{"formula": "L12 FePd3 (111)", "case": "9.0 Å thick", "xc": "MEAM (force field)", "surface energy γ [J m-2]": 1.8}
{"formula": "ordered Sn0.2Si0.8C", "sg": "P3m1", "case": "neutral C vacancy (site 4 of 5), 30 atoms/cell", "xc": "DFT (PBE)", "remark": "doubtful", "cell spin magnetic moment [Bohr magnetons]": 0.400, "largest single-site spin moment (m_max) [Bohr magnetons]": 0.037}